Simulation summary

r²SCAN on rescaled PBEsol geometries gives AlCo (space group Pm$\bar{3}$m) (remark: not checked against measurements) a bulk ballistic conductance per unit area along [110] at room temperature of 0.379 ×10¹⁵ S/m².
r²SCAN on rescaled PBEsol geometries gives Pt (space group Fm$\bar{3}$m) (remark: not checked against measurements) a bulk ballistic conductance per unit area along [1$\bar{2}$1] at room temperature of 2.06 ×10¹⁵ S/m².
PBEsol + non-self-consistent spin-orbit coupling on rescaled r²SCAN geometries predicts that Nb (space group Im$\bar{3}$m) (remark: not checked against measurements) has a bulk ballistic conductance per unit area along [111] at room temperature of 1.92 ×10¹⁵ S/m².
DFT-r2SCAN gives Au (space group Fm-3m) (remark: not checked against measurements) a bulk ballistic conductance per unit area along [1$\bar{2}$1] at room temperature of 0.865 ×10¹⁵ S/m².
RPBE on rescaled r²SCAN geometries gives Rh (space group Fm$\bar{3}$m) (remark: not checked against measurements) a bulk ballistic conductance per unit area along [011] at room temperature of 2.26 ×10¹⁵ S/m².
PBEsol on rescaled r²SCAN geometries predicts that W (space group Im$\bar{3}$m) (remark: not checked against measurements) has a bulk ballistic conductance per unit area along [011] at room temperature of 0.907 ×10¹⁵ S/m².
RPBE on rescaled r²SCAN geometries gives Cu (space group Fm-3m) (remark: not checked against measurements) a bulk ballistic conductance per unit area along [1$\bar{1}$0] at room temperature of 1.12 ×10¹⁵ S/m².
RPBE on rescaled r²SCAN geometries predicts that Mo (space group Im$\bar{3}$m) (remark: not checked against measurements) has a bulk ballistic conductance per unit area along [1$\bar{2}$1] at room temperature of 1.21 ×10¹⁵ S/m².